HSE gives a Mg-for-Ca substitution (next to 6 Ca and 8 Pd) in Ca3LaPd4 intermetallic [No. 123] (substituted fraction x = 1/12) (remark: doubtful) a density of states within about 0.4 eV of the Fermi energy of 0.329 states/eV per atom.
GGA-PBEsol gives a Mn-for-Cu substitution (site 2 of 2) in Y2Cu2Te (yttrium copper telluride) [No. 187] (12.5% Mn doping) a density of states within about 0.4 eV of the Fermi energy of 0.713 states/eV per atom, an electron spin polarization in an energy window around E_F of -15.17 % and a max. atomic spin moment m_s of 2.729 Bohr magnetons.
HSE gives a Cd-for-In substitution in BaAu2InBi intermetallic [No. 119] (substituted fraction x = 1/5) a density of states within about 0.4 eV of the Fermi energy of 0.406 states/eV per atom.
AM05 gives La5AuSn2 [Pbam] a density of states within about 0.4 eV of the Fermi energy of 1.073 states/eV per atom.